We ran r²SCAN on tetragonal ordered Mg$_{0.5}$Zn$_{0.5}$SiP$_2$ (space group I$\bar{4}$, no. 82) (remark: signs depend on the cell's orientation) and found that its piezoelectric constant d14 is 1.4 pC/N, its piezoelectric constant d15 is 0.8 pC/N, its piezoelectric constant d31 is 0.7 pC/N and its piezoelectric constant d36 is 1.0 pC/N.
When triclinic Fe(CO$_3$)(O$_2$) (space group P1, no. 1) is calculated with r2SCAN+U+rVV10 and HSE06 (remark: signs depend on the cell's orientation), the piezoelectric constant d31 is -0.2 pC/N, the piezoelectric constant d32 is 1.2 pC/N, the piezoelectric constant d33 is -4.9 pC/N, the piezoelectric constant d34 is -11.5 pC/N, the piezoelectric constant d35 is -8.5 pC/N and the piezoelectric constant d36 is 2.7 pC/N.
We ran r²SCAN on TaRhSn (space group F-43m) (remark: signs depend on the cell's orientation) and found that its piezoelectric constant d14 is -8.5 pC/N.
When monoclinic BaW$_2$TeO$_9$ (space group P2$_1$, no. 4) is calculated with r²SCAN (remark: signs depend on the cell's orientation), the piezoelectric constant d14 is 10.8 pC/N, the piezoelectric constant d16 is 14.9 pC/N, the piezoelectric constant d21 is 2.0 pC/N, the piezoelectric constant d22 is 5.3 pC/N, the piezoelectric constant d23 is -1.4 pC/N and the piezoelectric constant d25 is 6.3 pC/N.
We ran r2SCAN+rVV10 and r2SCAN on rhombohedral CdAlSbTe (space group R3m, no. 160) (remark: signs depend on the cell's orientation) and found that its piezoelectric constant d15 is 1.0 pC/N, its piezoelectric constant d22 is -0.2 pC/N, its piezoelectric constant d31 is -0.3 pC/N and its piezoelectric constant d33 is 1.3 pC/N.
When tetragonal ordered Mg$_{0.4}$Zn$_{0.6}$Se$_{0.2}$S$_{0.8}$ (space group I$\bar{4}$m2, no. 119) is calculated with r²SCAN (remark: signs depend on the cell's orientation), the piezoelectric constant d15 is -7.4 pC/N and the piezoelectric constant d31 is -1.7 pC/N.
When triclinic Mg$_2$SnVO$_6$ (space group P1, no. 1) is calculated with r2SCAN+U and HSE06 (remark: signs depend on the cell's orientation), the piezoelectric constant d21 is -3.0 pC/N, the piezoelectric constant d22 is 1.8 pC/N, the piezoelectric constant d23 is -0.5 pC/N, the piezoelectric constant d24 is 4.4 pC/N, the piezoelectric constant d25 is -3.7 pC/N and the piezoelectric constant d26 is 6.1 pC/N.
We ran r2SCAN+rVV10 and r2SCAN on AlPSe3S (space group P1) (remark: signs depend on the cell's orientation) and found that its piezoelectric constant d31 is -3.3 pC/N, its piezoelectric constant d32 is 2.0 pC/N, its piezoelectric constant d33 is 1.8 pC/N, its piezoelectric constant d34 is 0.6 pC/N, its piezoelectric constant d35 is 1.7 pC/N and its piezoelectric constant d36 is 8.9 pC/N.
When CaLaFeCrO6 (space group Pc) is calculated with r2SCAN+U and HSE06 (remark: signs depend on the cell's orientation), the piezoelectric constant d11 is 1.7 pC/N, the piezoelectric constant d12 is -3.3 pC/N, the piezoelectric constant d13 is 1.0 pC/N, the piezoelectric constant d15 is -0.7 pC/N, the piezoelectric constant d24 is -1.8 pC/N and the piezoelectric constant d26 is -2.9 pC/N.
We ran r²SCAN on triclinic CaWON$_2$ (space group P1, no. 1) (remark: signs depend on the cell's orientation) and found that its piezoelectric constant d21 is -7.2 pC/N, its piezoelectric constant d22 is 12.0 pC/N, its piezoelectric constant d23 is 0.2 pC/N, its piezoelectric constant d24 is -30.8 pC/N, its piezoelectric constant d25 is -8.1 pC/N and its piezoelectric constant d26 is -10.9 pC/N.
We ran r²SCAN on Na4Ga3Si3O12Cl (space group P-43n) (remark: signs depend on the cell's orientation) and found that its piezoelectric constant d14 is 6.6 pC/N.
When tetragonal ordered InAs$_{0.5}$P$_{0.5}$ (space group I$\bar{4}$2d, no. 122) is calculated with r2SCAN+rVV10 and r2SCAN (remark: signs depend on the cell's orientation), the piezoelectric constant d14 is 0.4 pC/N and the piezoelectric constant d36 is 0.5 pC/N.
We ran r2SCAN+U and HSE06 on tetragonal AlVMoO$_6$ (space group P4$_2$nm, no. 102) (remark: signs depend on the cell's orientation) and found that its piezoelectric constant d15 is 0.3 pC/N, its piezoelectric constant d31 is -0.1 pC/N and its piezoelectric constant d33 is 2.0 pC/N.
We ran r²SCAN on δ-TaON (remark: signs depend on the cell's orientation) and found that its piezoelectric constant d15 is -33.1 pC/N, its piezoelectric constant d31 is -2.2 pC/N and its piezoelectric constant d33 is -2.0 pC/N.
We ran r2SCAN+rVV10 and r2SCAN on cubic Cu$_3$TaTe$_4$ (space group P$\bar{4}$3m, no. 215) (remark: signs depend on the cell's orientation) and found that its piezoelectric constant d14 is -3.7 pC/N.
We ran r²SCAN on CdZnSeS (space group P3m1) (remark: signs depend on the cell's orientation) and found that its piezoelectric constant d15 is -7.2 pC/N, its piezoelectric constant d22 is 7.1 pC/N, its piezoelectric constant d31 is -1.5 pC/N and its piezoelectric constant d33 is 2.3 pC/N.